Computed values

Compound & Symmetry & Method & Result \\
\hline
lead bromide chloride (PbBrCl) & #62 & r2SCAN+rVV10 & average Bader volume per Pb atom 23.2 Å3; average Bader volume per Br atom 32.4 Å3; average Bader volume per Cl atom 25.7 Å3 \\
Rb$_3$AgMn$_2$Br$_8$ & #164 & r2SCAN+U+rVV10 & average Bader volume per Rb atom 31.2 Å3; average Bader volume per Ag atom 19.4 Å3; average Bader volume per Mn atom 14.8 Å3; average Bader volume per Br atom 42.2 Å3 \\
Sc$_4$GaC$_2$S & #187 & r²SCAN & average Bader volume per Sc atom 10.4 Å3; average Bader volume per Ga atom 31.2 Å3; average Bader volume per C atom 18.0 Å3; average Bader volume per S atom 22.8 Å3 \\
Sc$_6$Ag$_5$In & #65 & r²SCAN & average Bader volume per Sc atom 12.3 Å3; average Bader volume per Ag atom 28.0 Å3; average Bader volume per In atom 30.5 Å3 \\